Task: estimate the the RPA on two polymorphs (on r²SCAN's orbitals) result for RaHfN2 (radium hafnium nitride) (Pna21, no. 33).
Answer: random-phase approximation (RPA) energy referenced to the alternative crystal structure 55 meV atom⁻¹